Calculated properties

Compound, Symmetry, Theory, Result
K4YAc3O8, R-3m, DFT (r2SCAN), "electrons per atom (filled shells, K 3p) 5.9; band centre from the valence band top (filled shells, K 3p) -12.77 eV; electrons per atom (filled shells, Y 4d) 1.2; band centre from the valence band top (filled shells, Y 4d) -1.57 eV; electrons per atom (filled shells, Ac 6d) 1.2; band centre from the valence band top (filled shells, Ac 6d) -1.67 eV"
Cu5ZnSb, P4/mmm, DFT (r2SCAN), calculated band gap with spin-orbit coupling 0.00 eV